First-principles data

## hydroxylated (101) face of α-cristobalite (SiO$_2$) bearing 4.9 Q³ silanols per nm², etch step (*O)SiF3 + NH3(g) → *OH + SiF3(NH2)(g) (NH3 breaking the last Si-O back bond; once the site has reacted with 2 HF), simulation box with 1.63 nm² in-plane area
HSE06-D3(BJ)//r2SCAN+rVV10 with a CCSD(T) cluster correction results
remark: r2SCAN+rVV10 missed its lab check on barriers; a higher saddle may lie on the way; a lower path may exist
reaction barrier measured from the adsorbed initial state: 1.63 eV
transition-state energy relative to the separated reactants: 0.85 eV
backward barrier from the surface-bound products: 0.81 eV
overall activation energy (maximum energy rise from any state to any later state, desorption included): 1.63 eV